## Sm<sub>2</sub>Co<sub>12</sub>P<sub>7</sub> (samarium cobalt phosphide) in P-6, No. 174
PBE results
remark: 4f levels left out
computed gap between occupied and unoccupied bands at the sampled k-points (may overestimate the band gap, reported as 0 below 0.1 eV): 0.00 eV